At the AM05 level, orthorhombic AgInSn [#46] (remark: doubtful: it includes the strain energy of another functional's geometry) shows an energy of formation of 0.0 eV per atom.
At the PBEsol level, tetragonal Sc3IrRuTl [#139] shows a volume of 18 Å³ per atom.